Computed values

[DFT-HSE06] C49 TiSi2 in Cmcm, +1% biaxial strain in the (100) plane: computed band gap = 0.00 eV; vs observed: unstrained TiSi2 (C49, Cmcm): band gap 0 eV (metallic, no gap)